DFT results

Task: estimate the r²SCAN's bands fitted to HSE06's (with spin-orbit coupling) result for Mg3HgSe4 [P-43m].
Answer: band gap used in the calculation (HSE06 with spin-orbit coupling) 2.20 eV

Task: estimate the r²SCAN with the gap of HSE06, with independent particles result for Gd2ZrO5 [Cmcm].
Answer: thin-film extinction coefficient (k) at λ = 248 nm 0.00 and film refractive index at 248 nm 2.17